Computed values

r²SCAN+rVV10 gives C₆H₃₄B₂₀N₂O₂ (No. 2) a per-atom electron population of the occupied O(2p) states of 4.6, a mean energy of the filled oxygen 2p states measured from the valence band edge of -3.62 eV, a per-atom electron population of the occupied N(2p) states of 4.2 and a mean energy of the filled nitrogen 2p states measured from the valence band edge of -7.18 eV.
r²SCAN gives SrPd₄Sn₆ (No. 121) a per-atom electron population of the occupied Pd(4d) states of 9.4, an occupied Pd 4d band centre relative to EF of -3.75 eV, a per-atom electron population of the occupied Sn(5s) states of 1.5, an occupied Sn 5s band centre relative to EF of -7.49 eV, a per-atom electron population of the occupied Sn(5p) states of 2.6 and an occupied Sn 5p band centre relative to EF of -3.18 eV.
r²SCAN+rVV10 gives C₂₄H₂₂N₄O₈S₂ (No. 2) a per-atom electron population of the occupied C(2p) states of 2.7, a mean energy of the filled carbon 2p states measured from the valence band edge of -4.65 eV, a per-atom electron population of the occupied H(1s) states of 0.6, a mean energy of the filled hydrogen 1s states measured from the valence band edge of -5.81 eV, a per-atom electron population of the occupied O(2p) states of 4.8 and a mean energy of the filled oxygen 2p states measured from the valence band edge of -2.83 eV.
r²SCAN predicts that Sr₄IrSn₈ (No. 25) has a per-atom electron population of the occupied Ir(5d) states of 8.3, an occupied Ir 5d band centre relative to EF of -2.80 eV, a per-atom electron population of the occupied Sn(5s) states of 1.6, an occupied Sn 5s band centre relative to EF of -7.15 eV, a per-atom electron population of the occupied Sn(5p) states of 2.9 and an occupied Sn 5p band centre relative to EF of -2.50 eV.
r²SCAN+rVV10 gives K₆O₃Cl (No. 11) a per-atom electron population of the occupied K(3p) states of 6.0, an occupied K 3p band centre relative to EF of -13.14 eV, a per-atom electron population of the occupied O(2p) states of 5.2, an occupied O 2p band centre relative to EF of -0.70 eV, a per-atom electron population of the occupied Cl(3p) states of 5.7 and an occupied Cl 3p band centre relative to EF of -3.46 eV.
r²SCAN gives CeZnSbN (P4/nmm) a per-atom electron population of the occupied Ce(5d) states of 1.7, a mean energy of the filled cerium 5d states measured from the valence band edge of -3.47 eV, a per-atom electron population of the occupied Ce(4f) states of 1.0, a mean energy of the filled cerium 4f states measured from the valence band edge of -1.99 eV, a per-atom electron population of the occupied Zn(3d) states of 10 and a mean energy of the filled zinc 3d states measured from the valence band edge of -7.92 eV.
r²SCAN gives Gd₃(BO₃)₂F₃ (No. 15) a per-atom electron population of the occupied Gd(5d) states of 1.0, a mean energy of the filled gadolinium 5d states measured from the valence band edge of -3.26 eV, a per-atom electron population of the occupied Gd(4f) states of 7.1, a mean energy of the filled gadolinium 4f states measured from the valence band edge of -2.33 eV, a per-atom electron population of the occupied B(2p) states of 1.0 and a mean energy of the filled boron 2p states measured from the valence band edge of -4.47 eV.
r²SCAN+rVV10 predicts that SrPbIn₂I₆ (No. 146) has a per-atom electron population of the occupied I(5p) states of 5.4 and a mean energy of the filled iodine 5p states measured from the valence band edge of -2.04 eV.
r²SCAN predicts that Mg2Ga3CrS8 (R-3m) has a per-atom electron population of the occupied Ga(4s) states of 0.9, a mean energy of the filled gallium 4s states measured from the valence band edge of -6.83 eV, a per-atom electron population of the occupied Ga(4p) states of 1.7, a per-atom electron population of the occupied Cr(3d) states of 4.6, a mean energy of the filled chromium 3d states measured from the valence band edge of -1.70 eV and a per-atom electron population of the occupied S(3p) states of 4.8.
r²SCAN gives Ca3Pd4Ga2 (C2/m) a per-atom electron population of the occupied Pd(4d) states of 9.5, an occupied Pd 4d band centre relative to EF of -3.19 eV, a per-atom electron population of the occupied Ga(4s) states of 1.4, an occupied Ga 4s band centre relative to EF of -6.49 eV, a per-atom electron population of the occupied Ga(4p) states of 2.5 and an occupied Ga 4p band centre relative to EF of -2.65 eV.
r²SCAN gives BaSrYCu₄O₈ (No. 38) a per-atom electron population of the occupied Ba(5p) states of 5.9, an occupied Ba 5p band centre relative to EF of -11.39 eV, a per-atom electron population of the occupied Y(4d) states of 1.2, an occupied Y 4d band centre relative to EF of -3.88 eV, a per-atom electron population of the occupied Cu(3d) states of 9.2 and an occupied Cu 3d band centre relative to EF of -2.91 eV.
r²SCAN+rVV10 predicts that Ba₂Zr₆BCl₁₇ (No. 87) has a per-atom electron population of the occupied Ba(5p) states of 6.0, a mean energy of the filled barium 5p states measured from the valence band edge of -13.71 eV, a per-atom electron population of the occupied Zr(4d) states of 2.8, a per-atom electron population of the occupied B(2p) states of 2.5, a mean energy of the filled boron 2p states measured from the valence band edge of -1.98 eV and a per-atom electron population of the occupied Cl(3p) states of 5.5.
r²SCAN gives Ba₂Sr₃InAl₅ (No. 187) a per-atom electron population of the occupied Al(3p) states of 2.6 and an occupied Al 3p band centre relative to EF of -2.21 eV.
r²SCAN predicts that ScCmO₄ (No. 123) has a per-atom electron population of the occupied O(2p) states of 4.7 and an occupied O 2p band centre relative to EF of -2.70 eV.
r²SCAN gives Fe₂RhAl₃ (No. 123) a per-atom electron population of the occupied Fe(3d) states of 6.9, an occupied Fe 3d band centre relative to EF of -2.40 eV, a per-atom electron population of the occupied Rh(4d) states of 8.5, an occupied Rh 4d band centre relative to EF of -3.29 eV, a per-atom electron population of the occupied Al(3p) states of 2.3 and an occupied Al 3p band centre relative to EF of -4.20 eV.
r²SCAN gives Cu₂Au₅Zn (No. 139) a per-atom electron population of the occupied Cu(3d) states of 9.8, an occupied Cu 3d band centre relative to EF of -2.50 eV, a per-atom electron population of the occupied Au(5d) states of 9.8, an occupied Au 5d band centre relative to EF of -4.80 eV, a per-atom electron population of the occupied Zn(3d) states of 10 and an occupied Zn 3d band centre relative to EF of -7.72 eV.
r²SCAN gives CrMnFe₂N (No. 123) a per-atom electron population of the occupied Cr(3d) states of 4.9, an occupied Cr 3d band centre relative to EF of -2.48 eV, a per-atom electron population of the occupied Mn(3d) states of 5.7, an occupied Mn 3d band centre relative to EF of -2.64 eV, a per-atom electron population of the occupied Fe(3d) states of 6.7 and an occupied Fe 3d band centre relative to EF of -2.57 eV.
r²SCAN predicts that LaNiCuGe₂ (No. 129) has a per-atom electron population of the occupied La(5d) states of 2.3, an occupied La 5d band centre relative to EF of -2.77 eV, a per-atom electron population of the occupied La(4f) states of 0.2, an occupied La 4f band centre relative to EF of -1.83 eV, a per-atom electron population of the occupied Ni(3d) states of 8.8 and an occupied Ni 3d band centre relative to EF of -2.13 eV.
r²SCAN gives Pd5As (C2/m) a per-atom electron population of the occupied Pd(4d) states of 9.3, an occupied Pd 4d band centre relative to EF of -2.68 eV, a per-atom electron population of the occupied As(4s) states of 1.6, an occupied As 4s band centre relative to EF of -12.18 eV, a per-atom electron population of the occupied As(4p) states of 3.3 and an occupied As 4p band centre relative to EF of -5.15 eV.
r²SCAN gives CuZnSeS (R3m) a per-atom electron population of the occupied Cu(3d) states of 9.5, an occupied Cu 3d band centre relative to EF of -2.24 eV, a per-atom electron population of the occupied Zn(3d) states of 10, an occupied Zn 3d band centre relative to EF of -6.49 eV, a per-atom electron population of the occupied Se(4p) states of 5.1 and an occupied Se 4p band centre relative to EF of -2.52 eV.
r²SCAN gives Sc4MnAl3 (Pmmm) a per-atom electron population of the occupied Sc(3d) states of 2.0, an occupied Sc 3d band centre relative to EF of -1.66 eV, a per-atom electron population of the occupied Mn(3d) states of 5.5, an occupied Mn 3d band centre relative to EF of -3.10 eV, a per-atom electron population of the occupied Al(3p) states of 2.5 and an occupied Al 3p band centre relative to EF of -2.46 eV.
r²SCAN gives Ti2Zn (Cmcm) a per-atom electron population of the occupied Ti(3d) states of 3.1, an occupied Ti 3d band centre relative to EF of -1.23 eV, a per-atom electron population of the occupied Zn(3d) states of 9.9 and an occupied Zn 3d band centre relative to EF of -7.18 eV.
r²SCAN gives Ba₂GaNbO₆ (No. 166) a per-atom electron population of the occupied Nb(4d) states of 2.6, a mean energy of the filled niobium 4d states measured from the valence band edge of -3.48 eV, a per-atom electron population of the occupied O(2p) states of 5.1 and a mean energy of the filled oxygen 2p states measured from the valence band edge of -1.89 eV.
r²SCAN+rVV10 predicts that C₂H₅N₄O₃PZn (No. 15) has a per-atom electron population of the occupied O(2p) states of 5.1, a mean energy of the filled oxygen 2p states measured from the valence band edge of -2.98 eV, a per-atom electron population of the occupied N(2p) states of 4.0, a mean energy of the filled nitrogen 2p states measured from the valence band edge of -4.53 eV, a per-atom electron population of the occupied H(1s) states of 0.6 and a mean energy of the filled hydrogen 1s states measured from the valence band edge of -6.62 eV.
r²SCAN+U gives Sr₂UZrO₆ (No. 14) a per-atom electron population of the occupied O(2p) states of 5.0 and a mean energy of the filled oxygen 2p states measured from the valence band edge of -4.33 eV.
r²SCAN predicts that LaGa3 (C2/m) has a per-atom electron population of the occupied La(5d) states of 2.2, an occupied La 5d band centre relative to EF of -2.47 eV, a per-atom electron population of the occupied La(4f) states of 0.2, an occupied La 4f band centre relative to EF of -1.77 eV, a per-atom electron population of the occupied Ga(4s) states of 1.0 and an occupied Ga 4s band centre relative to EF of -6.88 eV.
r²SCAN gives ScZnGe (No. 194) a per-atom electron population of the occupied Sc(3d) states of 2.0, an occupied Sc 3d band centre relative to EF of -2.27 eV, a per-atom electron population of the occupied Zn(3d) states of 9.9, an occupied Zn 3d band centre relative to EF of -8.07 eV, a per-atom electron population of the occupied Ge(4s) states of 1.5 and an occupied Ge 4s band centre relative to EF of -9.28 eV.
r²SCAN+rVV10 predicts that Rb2NbSe3 (P-1) has a per-atom electron population of the occupied Rb(4p) states of 6.0, a mean energy of the filled rubidium 4p states measured from the valence band edge of -11.26 eV, a per-atom electron population of the occupied Nb(4d) states of 4.0, a per-atom electron population of the occupied Se(4p) states of 4.7 and a mean energy of the filled selenium 4p states measured from the valence band edge of -2.51 eV.
r²SCAN gives La3PtCu (C2/m) a per-atom electron population of the occupied Cu(3d) states of 9.7 and an occupied Cu 3d band centre relative to EF of -3.24 eV.
r²SCAN+rVV10 predicts that BaTiTe₃ (No. 20) has a per-atom electron population of the occupied Ba(5p) states of 6.0, an occupied Ba 5p band centre relative to EF of -14.10 eV, a per-atom electron population of the occupied Ti(3d) states of 2.8, an occupied Ti 3d band centre relative to EF of -2.29 eV, a per-atom electron population of the occupied Te(5s) states of 1.8 and an occupied Te 5s band centre relative to EF of -10.99 eV.
r²SCAN predicts that Mn4Pd5In (Pmmm) has a per-atom electron population of the occupied In(5p) states of 2.3 and an occupied In 5p band centre relative to EF of -3.93 eV.
r²SCAN+rVV10 gives C₁₈H₂₈Br₂ (No. 2) a per-atom electron population of the occupied C(2p) states of 3.2, a per-atom electron population of the occupied H(1s) states of 0.7, a mean energy of the filled hydrogen 1s states measured from the valence band edge of -4.35 eV, a per-atom electron population of the occupied Br(4p) states of 5.1 and a mean energy of the filled bromine 4p states measured from the valence band edge of -2.23 eV.